DFT results

With DFT (r2SCAN), we obtain for a neutral Te-on-Sn antisite in SnTe (R-3m) (under +0.75% of biaxial strain in the (0001) plane, 32-atom cell, Te-rich) (remark: doubtful: it includes the strain energy of another functional's geometry) a ΔE_f of 0.8 eV.
Calculations on a neutral Nb vacancy in HfNbO4 (P-4m2) (24-atom cell, from the pure elements) with DFT-PBE yield a ΔE_f of 2.0 eV.
With SevenNet-l3i5 (machine-learned potential), we obtain for β-TaNO (P21/c) a formation energy per atom of -1.9 eV/atom.
With DFT-PBE, we obtain for the (110) face of austenite (Fe) (slab thickness = 4.9 Å) a net magnetic moment μ of 2.7 μB per atom.
Calculations on CaMg2Sb2(0001) surface (P-3m1) (slab thickness = 7.6 Å) with HSE06@PBE yield an electron affinity χ of 2.1 eV.
Calculations on a neutral Si vacancy in A15 Mo3Si (Pm-3n) (32-atom cell) with DFT (LDA) yield an electronic DOS in a window of about ±0.4 eV centered on the Fermi energy of 0.470 states/eV per atom.
With MACE-MPA-0 (machine-learned potential), we obtain for rock-salt MgO(001) surface (slab thickness = 12.6 Å) a surface energy per unit area of 0.7 J/m2. In experiments on the (001) surface of MgO (Fm-3m), the surface energy is 1.15 J/m² (single crystal, (001) face, 298 K, in air, cleavage).
With SevenNet-0 (machine-learned potential), we obtain for a neutral Hf-on-Ta antisite (site 3 of 3) in Hf2Ta3NbC6 (Pm) (24-atom cell, from the pure elements) a ΔE_f of -0.8 eV.
Calculations on cubic AlAs(110) surface (slab thickness = 12.2 Å) with DFT-PBE yield a surface energy per unit area of 0.7 J/m2.
Calculations on a Sn-on-Ga substitution (Sn_Ga) (next to 3 Ge and 1 Se) in Ga2GeSe (R3m) (1 in every 32 substituted) with PBE+D3(BJ) yield an electronic DOS in a window of about ±0.4 eV centered on the Fermi energy of 0.165 states/eV per atom.
Calculations on CaNiZnP2 (I-4m2) with PET-OMat-S (machine-learned potential) yield a c44 of 33.23 GPa, a polycrystalline Poisson's ratio ν (Hill average) of 0.326, a longitudinal sound speed in the polycrystalline material of 4.810 km/s, a polycrystalline transverse sound velocity of 2.445 km/s and a Debye temperature from elastic wave velocities of 324.3 K.
Calculations on AlTaO4(010) surface (Pbcn) (slab thickness = 5.6 Å) with DFT-PBEsol yield an ionisation energy of 7.5 eV.
Calculations on the (11-20) surface of Pb5S4Se (R-3m) (8.4 Å film) with MS2 yield a calculated lowest direct band-gap energy E_dir of 1.442 eV.
With DFT-PBE, we obtain for rock-salt VC (Fm-3m) an a-axis length of 4.158 Å, a mass per unit volume of 5.817 g cm⁻³, an average distance from each atom to its closest neighbor of 2.079 Å and a shortest interatomic distance d_min of 2.079 Å. Experimentally, it has a = 4.18 Å (NaCl type) and a density of 5.77 g/cm³ (face-centred cubic).
Calculations on an atomically thin sheet of HfSSe (P3m1) (thickness of 3 layers) with HSE06@PBE yield an electron affinity χ of 4.7 eV.
Calculations on HfSnWGeO8 (Imm2) with DFT-PBEsol yield a volume of 12 Å³ per atom.